BCl3 on clean Rh(111), intact molecule, surface coverage 1.01 nm^-2
functional: r2SCAN+rVV10
remark: at best metastable, as a reacted form is lower in r2SCAN+rVV10
shortest Cl(adsorbate)-Rh(surface) bond length: 2.54 Å
shortest B(adsorbate)-Rh(surface) bond length: 2.02 Å
largest change in d(B–Cl) from the free to the adsorbed molecule: 0.146 Å